Computed values

* tungstenite (tungsten(IV) sulfide) (P63/mmc, No. 194), B incorporated on the W sublattice (B_{W}): DD-RSH-CAM (remark: this method missed its lab check) highest stable defect charge state 0.00 e, q_min (lowest stable charge state) -2 e
* α-quartz germanium(IV) oxide (P3121, No. 152), Al incorporated on the Ge sublattice (Al_{Ge}): DD-RSH-CAM (remark: this method missed its lab check) highest stable defect charge state 3 e, q_min (lowest stable charge state) -1 e
* beta-trisilicon tetranitride, Li incorporated on the Si sublattice (Li_{Si}): DD-RSH-CAM (remark: the carriers may be the host's own; a charge may not be stable) highest stable defect charge state 3 e
* rhombohedral LaAlO3 (R-3c), Ru on Al's site: hybrid DFT (HSE06) highest stable defect charge state 2 e, q_min (lowest stable charge state) -1 e
* zinc-blende GaSb (F-43m), interstitial Cu: r2SCAN+rVV10 with HSE06 band edges (remark: a lower state may be missing) highest stable defect charge state 1 e
* 4H-carborundum, W in an interstitial position (W_{i}): hybrid DFT (HSE06) (remark: a lower state may be missing; a charge may not be stable; this method missed its lab check) highest stable defect charge state 4 e
* aluminium antimonide, P incorporated on the Al sublattice (P_{Al}): r2SCAN+rVV10 with HSE06 band edges highest stable defect charge state 2 e, q_min (lowest stable charge state) -1 e
* tetragonal rutile tin(IV) oxide, Li incorporated on the Sn sublattice (Li_{Sn}): hybrid DFT (HSE06) (remark: a further charge may be stable) highest stable defect charge state 0.00 e, q_min (lowest stable charge state) -3 e
* beta-MoSi2 (P6222), interstitial Cr: r2SCAN with HSE06 band edges (remark: a lower state may be missing; a charge may not be stable; this method missed its lab check) highest stable defect charge state 2 e, q_min (lowest stable charge state) -2 e
* Si2ON2 (Cmc21), Al on Si's site: r2SCAN with HSE06 band edges (remark: a further charge may be stable; this method missed its lab check) highest stable defect charge state 0.00 e, q_min (lowest stable charge state) -1 e
* hafnium zirconate (P-1, No. 2), La incorporated on the Zr sublattice (La_{Zr}), alloy with ordered site occupancies: hybrid DFT (HSE06) (remark: not checked against measurements) highest stable defect charge state 1 e, q_min (lowest stable charge state) -1 e
* zircon (ZrSiO4), Ga incorporated on the Zr sublattice (Ga_{Zr}): DD-RSH-CAM (remark: a further charge may be stable; this method missed its lab check) highest stable defect charge state 1 e
* germanium, K in an interstitial position (K_{i}): r2SCAN with HSE06 band edges (remark: a lower state may be missing; this method missed its lab check) highest stable defect charge state 1 e, q_min (lowest stable charge state) 0.00 e
* rhombohedral YOF (R-3m), Ru on Y's site: DD-RSH-CAM (remark: a further charge may be stable) highest stable defect charge state 3 e, q_min (lowest stable charge state) -3 e
* CuAu-I GaAlAs2, Co incorporated on the Al sublattice (Co_{Al}), alloy with ordered site occupancies: hybrid DFT (HSE06) (remark: this method missed its lab check) highest stable defect charge state 0.00 e, q_min (lowest stable charge state) -1 e
* ferroelectric orthorhombic zirconium(IV) oxide, N incorporated on the O sublattice (N_{O}), lattice site of multiplicity 4 and Wyckoff letter a, bonded to 3 Zr and 1 O, bond lengths averaging 2.23 Å: hybrid DFT (HSE06) (remark: a further charge may be stable; the carriers may be the host's own; a charge may not be stable; not checked against measurements) highest stable defect charge state 5 e
* 2H-moly disulfide (P63/mmc, No. 194), Ti incorporated on the Mo sublattice (Ti_{Mo}): hybrid DFT (HSE06) (remark: this method missed its lab check) highest stable defect charge state 0.00 e, q_min (lowest stable charge state) -2 e
* ferroelectric lithium metaniobate, In incorporated on the Li sublattice (In_{Li}): r2SCAN with HSE06 band edges (remark: a further charge may be stable) highest stable defect charge state 2 e, q_min (lowest stable charge state) 1 e
* 2H-WSe2 (P63/mmc), Ge on W's site: DD-RSH-CAM (remark: a lower state may be missing) highest stable defect charge state 1 e
* zincblende boron monoarsenide, W incorporated on the B sublattice (W_{B}): r2SCAN with HSE06 band edges (remark: a further charge may be stable) highest stable defect charge state 1 e
* elemental silicon, substitutional Li (Li_{Si}): DD-RSH-CAM highest stable defect charge state 1 e
* α-Al2O3 (R-3c), interstitial Au: r2SCAN with HSE06 band edges (remark: a lower state may be missing; the carriers may be the host's own; a charge may not be stable; a further charge may be stable; the guest may have taken a host atom's site) highest stable defect charge state 5 e
* wurtzite cadmium(II) selenide (P63mc, No. 186), Mo incorporated on the Cd sublattice (Mo_{Cd}): DD-RSH-CAM highest stable defect charge state 2 e, q_min (lowest stable charge state) 0.00 e
* α-GeSe (Pnma), N on Se's site: hybrid DFT (HSE06) (remark: a charge may not be stable; not checked against measurements) highest stable defect charge state 1 e